Simulation summary

Mg5Pd6Sn (space group P2/m) by r2SCAN meta-GGA -> density of states N(E) averaged over approximately E_F ± 0.4 eV 0.370 states/eV per atom
PdIn2 (space group C2/m), Ge substituting for In (11-fold site), 1 in 24 by optB88-vdW (remark: doubtful: it includes the strain energy of another functional's geometry) -> energy of substitution 0.4 eV